compound & method & remark & electron barrier [eV] & hole barrier [eV] \\
\hline
AlGaN$_2$(0001) contacted by Pt$_7$Cu & r2SCAN with HSE06 band edges & this method failed its lab check & 2.54 & 1.64 \\
Si(110) contacted by VSi$_2$, with segregated B & r2SCAN with HSE06 band edges & this method failed its lab check & 0.88 & 0.24 \\